Calculated properties

α-cristobalite SiO2(101) with 4.9 single silanols per nm², band of the antisymmetric deformation of CH3 bonded to Al (4 modes per cell) at the reacting site after the step Hf-O-H* + AlMe3 → Hf-O-AlMe2* + CH4 (earlier: HfCl4 binds at O-H and loses Cl as HCl, then H2O replaces the grafted group's Cl with OH, releasing HCl (three times)), 1.6 nm² cell by DFT (PBEsol) (remark: not checked against measurements; the product may have lower forms; rough, from few k-points) → I<sub>IR</sub> per cell (in-plane, x + y) 2.8 km/mol
otherwise H-covered Si(001)-2×1, band of the Si-Si stretch of SiH3 bonded to Si (mixed with the motion of the slab's own bonds; one mode per cell) at the reacting site after the step Si2H6(g) → SiH3* + SiH3* (at the two atoms of one dimer (bare Si and bare C)), 2.4 nm² cell by DFT (PBEsol) (remark: not checked against measurements; the product may have lower forms; less sure, as it couples to atoms that were held) → integrated IR absorption intensity per cell, polarised along the surface normal 0.6 km/mol
β-Si<sub>3</sub>N<sub>4</sub>(0001) with NH<sub>2</sub> and NH coverages of 6.0 and 6.0 nm⁻², band of the antisymmetric N-H stretch of weakly hydrogen-bonded NH2 bonded to Si (one mode per cell) at the reacting site after the step N-HfCl3* + N2H4 → N-HfCl2(NHNH2)* + HCl (earlier: HfCl4 binds at N-H and loses Cl as HCl), 1.5 nm² cell by DFT (PBEsol) (remark: not checked against measurements; the product may have lower forms; rough, from few k-points) → I<sub>IR</sub> per cell (in-plane, x + y) 110 km/mol
OH-terminated amorphous InGaZnO<sub>4</sub> (6.9 OH nm⁻²), band of the O-H stretch of OH bonded to Ga (one mode per cell) at the reacting site before the step O-Si(SiCl3)Cl2* + H2O → O-Si(SiCl3)Cl(OH)* + HCl (earlier: Si2Cl6 binds at O-H and loses Cl as HCl; SiCl3 = trichlorosilyl), 1.2 nm² cell by DFT (PBEsol) (remark: not checked against measurements; one small patch, and a learned potential made the glass) → integrated IR absorption intensity per cell, polarised along the surface normal 5.4 km/mol